Calculated properties

| formula | symmetry | case | method | remark | result |
|---|---|---|---|---|---|
| Zr8W | I4/mmm | +1% (001) biaxial strain | r2SCAN | - | out-of-plane strain ε⊥ for the (001) orientation -1.134 % |
| MnRh2Pt6 | C2/m | - | HSE06 | not the ground state | magnetic moment 0.64 μ_B/atom |
| CeTi2B2 | I4/mmm | - | MACE-MPA-0 (machine-learned potential) | without LO-TO splitting | highest-frequency Γ mode without LO–TO splitting 667 cm-1 |
| BaSr2Lu2O6 | I4/mmm | - | WC | doubtful: it includes the strain energy of another functional's geometry | ΔEf -3.17 eV atom⁻¹ |
| Ga4AsBi3 | P-43m | - | LDA | - | ΔEf -0.03 eV atom⁻¹ |
| Zn5S3Se2 | Cm | - | LDA | - | reciprocal of the direction-averaged inverse hole effective mass 0.288 mₑ |
| Cd2Hg2Te3S | P1 | - | r2SCAN | - | V/N 32.8 A^3/atom |
| Cs2SiAsP | Ima2 | - | HSE12s | - | calculated smallest direct gap 2.296 eV |